## 4H-SiC [P63mc], Mg on Si's site next to O on C's site, 4H polytype, charge +1, spin 1/2, on the hexagonal site of C and the quasi-cubic site of Si, about C1 symmetry, nucleus: C with 3 Si at 1.85 to 1.86 Å and 1 Mg at 2.16 Å, with the most spin
DD-PBE0 on HSE06 geometries results
¹³C isotropic hyperfine parameter a_iso: 34.0 MHz
dipolar part of the ¹³C hyperfine interaction, (A∥ − A_iso)/2: 43.8 MHz
∫(ρ↑ − ρ↓) dV over the atom's Voronoi cell: 0.461 electrons

## cubic diamond (carbon), Be-vacancy pair (Be_C–Va_C), charge -1, spin 1/2, about Cs symmetry, nucleus: C with 4 C at 1.51 to 1.55 Å, 1.51 Å from the atom with the most spin
DD-PBE0 on HSE06 geometries results
¹³C isotropic hyperfine parameter a_iso: -16.3 MHz
dipolar part of the ¹³C hyperfine interaction, (A∥ − A_iso)/2: 1.08 MHz
∫(ρ↑ − ρ↓) dV over the atom's Voronoi cell: -0.002 electrons

## HfO2 [Pca21], C on O's site next to C on O's site, charge +1, spin 1/2, on the O site with 4 Hf at a mean 2.18 Å and the O site with 4 Hf at a mean 2.18 Å, about C1 symmetry, nucleus: C with 1 C at 1.31 Å and 4 Hf at 2.26 to 2.86 Å, part of the defect, 1.31 Å from the atom with the most spin
hybrid DFT (HSE06) results
remark: the electron may be partly the host's own
¹³C isotropic hyperfine parameter a_iso: -8.12 MHz
dipolar part of the ¹³C hyperfine interaction, (A∥ − A_iso)/2: 22.6 MHz
∫(ρ↑ − ρ↓) dV over the atom's Voronoi cell: 0.245 electrons
local s-channel spin population (PAW-sphere projection): 0.002 electrons
p-projected spin magnetization within the atom's PAW sphere: 0.102 electrons

## sinoite (disilicon dinitride oxide), C-N pair (C_N–N_O), charge -1, spin 1/2, about C1 symmetry, nucleus: C with 3 Si at 1.79 to 1.82 Å, part of the defect and with the most spin
hybrid DFT (HSE06) results
¹³C isotropic hyperfine parameter a_iso: 57.7 MHz
dipolar part of the ¹³C hyperfine interaction, (A∥ − A_iso)/2: 64.1 MHz
∫(ρ↑ − ρ↓) dV over the atom's Voronoi cell: 0.751 electrons
local s-channel spin population (PAW-sphere projection): 0.020 electrons
p-projected spin magnetization within the atom's PAW sphere: 0.358 electrons